bare Si(100) in the p(2×2) buckled-dimer reconstruction, N atom (bonded to 2 N) of intact adsorbed benzotriazole, coverage 0.85 per nm²; PBEsol ΔSCF on r²SCAN+rVV10 geometries (remark: not checked against measurements; less sure, as electrons probably drifted into a level that the hole pulls down); core-level N 1s binding-energy shift (relative to N bonded to 2 N in gaseous benzotriazole) -0.72 eV
a-SiO<sub>2</sub> (4.1 OH/nm²), N atom (bonded to 2 C and Zr; one of 3 alike) of intact adsorbed Zr(NMe2)4, coverage 0.69 per nm²; HSE06 ΔSCF on r²SCAN+rVV10 geometries (remark: not checked against measurements; one small patch, and a learned potential made the glass; the surface is metastable, as it has a lower form; at best metastable, as a reacted form is lower); N 1s CLS (reference: N coordinated to 2 C and 1 Zr in a free Zr(NMe2)4 molecule) -0.06 eV
clean Ru(0001), N atom (bonded to 2 C and Ti, and to Ru of the surface; one of 3 alike) of intact adsorbed Ti(NMe2)4, coverage 0.99 per nm²; PBEsol ΔSCF on r²SCAN+rVV10 geometries (remark: not checked against measurements); XPS chemical shift of N 1s relative to nitrogen bonded to 2 C and Ti in gaseous tetrakis(dimethylamido)titanium, corrected by adding the adsorbate-free substrate's work function 0.97 eV
SiO<sub>2</sub> over Si<sub>3</sub>N<sub>4</sub>, N atom (bonded to 3 Si at 1.70 to 1.82 Å; 5.8 Å into the amorphous Si3N4 from the interface) in a stack; HSE06 ΔSCF (remark: atoms' shifts narrowly missed their lab check; one small model of the interface); N 1s core-level shift with respect to the mean binding energy in the a-Si<sub>3</sub>N<sub>4</sub> interior 0.35 eV
clean Mo(110), N atom (bonded to H, N and C, and to Mo of the surface) of intact adsorbed 1,2,4-triazole, coverage 0.89 per nm²; RPBE ΔSCF on r²SCAN+rVV10 geometries (remark: not checked against measurements); core-level N 1s binding-energy shift (relative to N bonded to H, C and N in gaseous triazole, after adding the adsorbate-free surface's work function) -2.61 eV
β-trisilicon tetranitride, Rh<sub>Si</sub> defect, charge +1, atom: N with 2 Si at 1.75 to 1.76 Å and 1 Rh at 1.82 Å, 1.8 Å from the defect; PBEsol ΔSCF on r²SCAN geometries (remark: such values missed their lab check; less sure, as charge may have moved towards the hole); N 1s binding energy shift with respect to the corresponding site in the pristine bulk 1.04 eV; N 1s binding energy minus its site-averaged value in the defect-free lattice 0.75 eV
monoclinic HfO2 (P21/c), interstitial N next to interstitial N, charge 0, atom: N with 1 N at 1.14 Å and 5 Hf at 2.33 to 2.91 Å, part of the defect; HSE06 ΔSCF on r²SCAN geometries (remark: such values missed their lab check); N 1s core-level shift with respect to N_O in the -1 charge state 6.05 eV
clean Cu(111), N atom (bonded to 2 H and N, and to Cu of the surface) of intact adsorbed Me2NNH2, coverage 1.14 per nm²; PBEsol ΔSCF on r²SCAN+rVV10 geometries (remark: not checked against measurements); core-level N 1s binding-energy shift (relative to N bonded to 2 H and N in gaseous Me2NNH2, after adding the adsorbate-free surface's work function) 0.10 eV
Si<sub>3</sub>N<sub>4</sub>/Al<sub>0.25</sub>Ga<sub>0.75</sub>N structure with polar interfaces, N atom (bonded to 1 Si at 1.75 Å and 3 Ga at 1.93 to 2.02 Å; 0.8 Å into the Al0.25Ga0.75N from the interface at the N face (000-1) of Al0.25Ga0.75N) in a stack; HSE06 ΔSCF (remark: atoms' shifts narrowly missed their lab check; one small model of the interface); N 1s chemical shift from the average binding energy in the bulk-like region of the Al<sub>0.25</sub>Ga<sub>0.75</sub>N 0.62 eV
Si<sub>3</sub>N<sub>4</sub>/Si(111) stack, N atom (bonded to 3 Si at 1.75 to 1.81 Å; 1.2 Å into the amorphous Si3N4 from the interface) in a stack; PBEsol ΔSCF on HSE06 geometries (remark: atoms' shifts narrowly missed their lab check; one small model of the interface); N 1s core-level shift with respect to the mean binding energy in the a-Si<sub>3</sub>N<sub>4</sub> interior -0.33 eV; initial-state component of the nitrogen 1s chemical shift from the mean peak position inside the amorphous Si<sub>3</sub>N<sub>4</sub> 0.22 eV; final-state contribution to the N 1s core-level shift relative to the mean line inside the amorphous Si<sub>3</sub>N<sub>4</sub> -0.55 eV
bare (100) face of MgO, N atom (bonded to 2 C and Hf, and to Mg of the surface; N-C 1.46 Å, N-Hf 2.07 Å, N-surface Mg 2.42 Å) of intact adsorbed Hf(NMe2)4, coverage 0.71 per nm²; HSE06 ΔSCF on r²SCAN+rVV10 geometries (remark: not checked against measurements); shift of the nitrogen 1s binding energy from that of nitrogen bonded to 2 C and one Hf in tetrakis(dimethylamino)hafnium vapour -0.18 eV
a-InGaZnO<sub>4</sub> (6.9 OH/nm²), N atom (bonded to 3 Si; accepting an H bond from O) of intact adsorbed trisilylamine, coverage 0.86 per nm²; r²SCAN ΔSCF on r²SCAN+rVV10 geometries (remark: not checked against measurements; one small patch, and a learned potential made the glass; the surface is metastable, as it has a lower form; at best metastable, as a reacted form is lower); ΔBE(N 1s) vs. gas-phase SiH<sub>3</sub>(NSi<sub>2</sub>H<sub>6</sub>) (reference N bonded to 3 Si) -1.67 eV; N 1s initial-state shift vs. N bound to 3 Si in SiH<sub>3</sub>(NSi<sub>2</sub>H<sub>6</sub>)(g) -0.44 eV; final-state effect on the N 1s core-electron binding energy shift from N bonded to 3 Si in gaseous SiH<sub>3</sub>(NSi<sub>2</sub>H<sub>6</sub>) -1.23 eV
wurtzite aluminium nitride, Re<sub>Al</sub> defect, charge 0, atom: N with 4 Al at 1.91 to 1.95 Å and 1 Re at 2.58 Å, 2.6 Å from the defect; r²SCAN ΔSCF (remark: such values missed their lab check); change in nitrogen 1s binding energy from its perfect-crystal value 0.40 eV; N 1s BE shift due to initial-state effects, relative to the perfect lattice 0.67 eV; core-hole screening component of the nitrogen 1s XPS chemical shift vs. the defect-free crystal -0.27 eV
bare Ir(111), N atom (in NH2; bonded to 2 H, and to 2 Ir of the surface; one of 2 alike) of the adsorbed product of the step N2H4 → NH2* + NH2* (N2H4 dissociates at its N-N bond), coverage 0.98 per nm²; RPBE ΔSCF on r²SCAN+rVV10 geometries (remark: not checked against measurements; the product may have lower forms); N 1s XPS chemical shift vs. N bonded to 2 H and N in N<sub>2</sub>H<sub>4</sub> vapor with the adsorbate-free substrate's work function added -1.91 eV
clean NiSi(010) slab (Miller indices referred to the Pnma cell with b shortest), N atom (bonded to C and N, and to Si of the surface) of intact adsorbed benzotriazole, coverage 0.89 per nm²; r²SCAN ΔSCF on r²SCAN+rVV10 geometries (remark: not checked against measurements; the thin slab distorts; the surface is metastable, as it has a lower form); core-level N 1s binding-energy shift (relative to N bonded to N and C in gaseous benzotriazole, after adding the adsorbate-free surface's work function) -1.33 eV; initial-state part of the N 1s shift (relative to N bonded to N and C in gaseous benzotriazole, after adding the adsorbate-free surface's work function) 1.65 eV; final-state (screening) part of the N 1s shift (relative to N bonded to N and C in gaseous benzotriazole, after adding the adsorbate-free surface's work function) -2.98 eV
bare TiN(100), N atom (bonded to N, and to Ti of the surface) of intact adsorbed N2O, coverage 0.86 per nm²; RPBE ΔSCF on r²SCAN+rVV10 geometries (remark: not checked against measurements; at best metastable, as a reacted form is lower); N 1s XPS chemical shift referenced to N bonded to N in gas-phase N<sub>2</sub>O, with the work function of the surface without adsorbate added -8.03 eV
wurtzite GaN (P63mc), Al on Ga's site next to a vacancy of Ga, charge -3, atom: N with 1 Al at 1.79 Å and 2 Ga at 1.85 Å, 1.8 Å from the defect; r²SCAN ΔSCF (remark: such values missed their lab check); change in nitrogen 1s binding energy from its perfect-crystal value -2.73 eV; N 1s BE shift due to initial-state effects, relative to the perfect lattice -2.93 eV; core-hole screening component of the nitrogen 1s XPS chemical shift vs. the defect-free crystal 0.20 eV
bare (0001) surface of α-Al<sub>2</sub>O<sub>3</sub>, N atom (in C6H16NSi; bonded to 2 C and Si, and to Al of the surface) of reacted SiH3(NiPr2) (split into C6H16NSi (on Al and O) and H (on Al)), coverage 0.73 per nm²; r²SCAN ΔSCF on r²SCAN+rVV10 geometries (remark: not checked against measurements; other products may be lower); N 1s core-level shift (CLS) referenced to N coordinated by 2 C and Si in gas-phase SiH<sub>3</sub>(NiPr<sub>2</sub>) 0.93 eV; initial-state part of the N 1s shift (relative to N bonded to 2 C and Si in gaseous SiH3(NiPr2)) 2.03 eV; final-state (screening) part of the N 1s shift (relative to N bonded to 2 C and Si in gaseous SiH3(NiPr2)) -1.10 eV
clean Rh(111), N atom (bonded to O and N, and to Rh of the surface) of intact adsorbed N2O, coverage 1.01 per nm²; PBEsol ΔSCF on r²SCAN+rVV10 geometries (remark: not checked against measurements; at best metastable, as a reacted form is lower); core-level N 1s binding-energy shift (relative to N bonded to N and O in gaseous N2O, after adding the adsorbate-free surface's work function) -6.05 eV
pristine C54 TiSi<sub>2</sub>(001), N atom (bonded to 2 H and C, and to Ti of the surface) of intact adsorbed aniline, coverage 0.64 per nm²; PBEsol ΔSCF on r²SCAN+rVV10 geometries (remark: not checked against measurements; the thin slab distorts; the surface is metastable, as it has a lower form; a bond of the surface opens); core-level N 1s binding-energy shift (relative to N bonded to 2 H and C in gaseous aniline, after adding the adsorbate-free surface's work function) -0.61 eV